DFT (LDA) gives Al6N3P2As (P3m1, #156) an E_form of -0.82 eV/atom.
DFT-PBE predicts that Al3P2As (P3m1, #156) has a bulk modulus B of 76 GPa.
PBE+D3(BJ) predicts that WMoS3Te (P3m1, #156) (+3% (0001) biaxial strain, out-of-plane dimension fixed) has a strain energy per atom of 24.29 meV/atom and a direction-averaged in-plane stress σip (positive for tension) of 6.596 GPa.
DFT (r2SCAN) predicts that CdHgZn2S4 (P3m1, #156) has a calculated Eg of 0.94 eV.
HSE06@PBE gives GeSn3O8 (Cmmm, #65) a calculated Eg^dir of 2.301 eV.
DFT-PBEsol predicts that LaYO3 (lanthanum yttriate) (P-3m1, #164) (biaxially strained by +1% in the (10-10) plane) has a strain energy per atom of 0.948 meV/atom and a direction-averaged in-plane stress σip (positive for tension) of 1.033 GPa.
MACE-MPA-0 (machine-learned potential) predicts that antiperovskite Sc3InC (Pm-3m) has a Hill-averaged shear modulus GH of 82.75 GPa, a Young's modulus (Voigt–Reuss–Hill average) of 194.4 GPa, a single-crystal elastic constant C11 of 195.7 GPa, a single-crystal elastic constant C12 of 51.63 GPa, a single-crystal elastic constant C44 of 90.79 GPa and a Poisson's ratio (Voigt–Reuss–Hill average) of 0.175.
DFT-PBE gives GdErV2O8 (I-4m2) a lattice parameter a of 7.227 Å, a unit-cell parameter c of 6.330 Å, a calculated density of 5.568 g/cm3, an average nearest-neighbour interatomic distance of 1.823 Å, a smallest first-neighbour distance of oxygen of 1.718 Å and a d_max from O to its first coordination shell of 1.722 Å.
PET-OMAD-S (machine-learned potential) predicts that Hf3VAlSi3 (Pm) has an E_form of -0.64 eV/atom.
GLLB-SC gives a two-dimensional crystal of WSeTe a calculated Eg^dir of 1.806 eV.
DFT-PBEsol predicts that BaAg2PAs (I4mm) has a calculated density of 7.047 g/cm3, an average nearest-neighbour interatomic distance of 2.708 Å, a lattice parameter a of 4.472 Å, a unit-cell parameter c of 10.81 Å and a mean distance between the silver site and the 4 closest atoms of 2.671 Å.
DFT-PBEsol gives MnCoNi (P3m1, #156) (remark: doubtful) a net magnetic moment μ of 0.34 μB/atom.
DFT (r2SCAN) predicts that HfZrN2 (P-3m1) has an E_form of -1.96 eV/atom.
B3LYP gives ScAlN2 (R-3m, #166) a calculated Eg^dir of 4.333 eV.
SevenNet-0 (machine-learned potential) predicts that Sr2ZrPbO6 (I4/m) has a total-energy difference E − E_Amm2 of -50.22 meV/atom.
CHGNet 0.3.0 (machine-learned potential) predicts that Sr2ZrSnO6 (Amm2, #38) has a volume of 14.4 A^3/atom.
PET-MAD-S 1.6 (machine-learned potential) predicts that Ag7In3 (P3m1, #156) (uniaxial [0001] strain of -1.6%) has a strain energy per atom of 0.860 meV/atom and a uniaxial stress σ (positive in tension) of -0.852 GPa.
MACE-MPA-0 (machine-learned potential) predicts that CoPdNi2Si8 (Cm, #8) (biaxially strained by +1.6% in the (001) plane) has a volume of 14.2 A^3/atom.
DFT-PBE gives La2WMoN6 (Pmm2, #25) a lattice parameter a of 3.893 Å, a b of 7.789 Å, a unit-cell parameter c of 4.586 Å, a calculated density of 7.662 g/cm3, an average nearest-neighbour interatomic distance of 2.019 Å and a smallest first-neighbour distance of nitrogen of 1.772 Å.
PET-OMat-S (machine-learned potential) gives La5Pb3Br (P63/mcm) a volume of 32.6 A^3/atom.
DFT-PBE gives NaBiRu2O6 (P4mm, #99) an E_form of -1.06 eV/atom.
DFT (r2SCAN) predicts that AgTlSe (Pnma, #62) (remark: doubtful) has an average electron effective mass of 0.24 m0.
GFN1-xTB (tight binding) predicts that TaSi4C5 (Cm, #8) has a bulk modulus B of 184 GPa.
WC gives CoPtNi6 (Fm-3m, #225) a net magnetic moment μ of 0.74 μB/atom.